DFT results

[r²SCAN] ordered Ge0.0625Si0.9375 [P1]: mean electron mass = 0.26 m_e
[r2SCAN+rVV10] S6 Ti1 Zr2 [C2/m]: mean electron mass = 0.93 m_e
[r²SCAN] CaZn(SO4)2 [C2/m]: mean electron mass = 0.56 m_e
[r2SCAN+U] F6 Ni1 Sr1 [R-3]: mean electron mass = 6.80 m_e
[r²SCAN] Na3 O6 Ru1 Zn2 [C2/m]: mean electron mass = 3.30 m_e
[r2SCAN+rVV10] C18H17NO [P-1]: mean electron mass = 2.90 m_e
[r²SCAN] F6 O10 Pr4 Se3 [C2/c]: mean electron mass = 2.50 m_e
[r²SCAN] O4 Rb4 Ru1 [I4/m]: mean electron mass = 40.00 m_e
[r2SCAN+rVV10] Ba1 Cl8 Pb2 Tl1 [Pmmm]: mean electron mass = 5.30 m_e
[r²SCAN] Al2 Cr1 S4 [P-1]: mean electron mass = 0.76 m_e
[r²SCAN] As1 In3 O7 [C2221]: mean electron mass = 0.21 m_e
[r2SCAN+rVV10] TlAgTeO3 [Iba2]: mean electron mass = 0.67 m_e